La4GeBiTe2 [P2/m] by r2SCAN+rVV10 → imaginary dielectric function ε<sub>2</sub> (interband only) at 3 eV 8.9, imaginary dielectric function ε<sub>2</sub> (interband only) at 5 eV 9.5
CaIrGaAl [Cmc2<sub>1</sub>] by r²SCAN → imaginary dielectric function ε<sub>2</sub> (interband only) at 0.5 eV 47, imaginary dielectric function ε<sub>2</sub> (interband only) at 0.75 eV 31, imaginary dielectric function ε<sub>2</sub> (interband only) at 1 eV 25, imaginary dielectric function ε<sub>2</sub> (interband only) at 1.25 eV 21, imaginary dielectric function ε<sub>2</sub> (interband only) at 1.5 eV 20, imaginary dielectric function ε<sub>2</sub> (interband only) at 2 eV 10
Mg<sub>14</sub>AlSn [Amm2] by r²SCAN → imaginary dielectric function ε<sub>2</sub> (interband only) at 3 eV 3.5, imaginary dielectric function ε<sub>2</sub> (interband only) at 5 eV 0.70
HfZrIrPd [F-43m] by r²SCAN → imaginary dielectric function ε<sub>2</sub> (interband only) at 3 eV 6.0, imaginary dielectric function ε<sub>2</sub> (interband only) at 5 eV 15
ZrHg3 [Pm-3m] by r²SCAN → imaginary dielectric function ε<sub>2</sub> (interband only) at 3 eV 13, imaginary dielectric function ε<sub>2</sub> (interband only) at 5 eV 9.1
HfZrSb [P4/nmm] by r²SCAN → imaginary dielectric function ε<sub>2</sub> (interband only) at 0.5 eV 52, imaginary dielectric function ε<sub>2</sub> (interband only) at 0.75 eV 29, imaginary dielectric function ε<sub>2</sub> (interband only) at 1 eV 27, imaginary dielectric function ε<sub>2</sub> (interband only) at 1.25 eV 23, imaginary dielectric function ε<sub>2</sub> (interband only) at 1.5 eV 17, imaginary dielectric function ε<sub>2</sub> (interband only) at 2 eV 20
La2Pd3Zn6 [P-62m] by r²SCAN → imaginary dielectric function ε<sub>2</sub> (interband only) at 0.5 eV 85, imaginary dielectric function ε<sub>2</sub> (interband only) at 0.75 eV 60, imaginary dielectric function ε<sub>2</sub> (interband only) at 1 eV 41, imaginary dielectric function ε<sub>2</sub> (interband only) at 1.25 eV 35, imaginary dielectric function ε<sub>2</sub> (interband only) at 1.5 eV 29, imaginary dielectric function ε<sub>2</sub> (interband only) at 2 eV 17
Rh<sub>6</sub>Ir<sub>2</sub>Pt [C2/m] by r²SCAN → imaginary dielectric function ε<sub>2</sub> (interband only) at 0.5 eV 176, imaginary dielectric function ε<sub>2</sub> (interband only) at 0.75 eV 82, imaginary dielectric function ε<sub>2</sub> (interband only) at 1 eV 59, imaginary dielectric function ε<sub>2</sub> (interband only) at 1.25 eV 52, imaginary dielectric function ε<sub>2</sub> (interband only) at 1.5 eV 46, imaginary dielectric function ε<sub>2</sub> (interband only) at 2 eV 32
Ca<sub>2</sub>Pd<sub>5</sub>Zn<sub>4</sub> [Fmmm] by r²SCAN → imaginary dielectric function ε<sub>2</sub> (interband only) at 3 eV 7.9, imaginary dielectric function ε<sub>2</sub> (interband only) at 5 eV 4.1
Y<sub>3</sub>Mg<sub>3</sub>Pd<sub>2</sub>Ga [P-62m] by r²SCAN → imaginary dielectric function ε<sub>2</sub> (interband only) at 3 eV 10, imaginary dielectric function ε<sub>2</sub> (interband only) at 5 eV 6.3
CaMnIn5 [P4/mmm] by r²SCAN → imaginary dielectric function ε<sub>2</sub> (interband only) at 3 eV 10, imaginary dielectric function ε<sub>2</sub> (interband only) at 5 eV 4.9
NiCu<sub>12</sub>Au<sub>3</sub> [P4/mmm] by r²SCAN → imaginary dielectric function ε<sub>2</sub> (interband only) at 3 eV 7.6, imaginary dielectric function ε<sub>2</sub> (interband only) at 5 eV 5.4